Calculated properties

formula & symmetry & theory & EB of the lowest-lying direct exciton [eV] & photon energy of the first optically allowed exciton resonance [eV] & refractive index at 589 nm including excitonic effects \\
\hline
BaCaMo₂O₈ & #82 & HSE06+BSE & 1.888 & 3.958 & 1.992 \\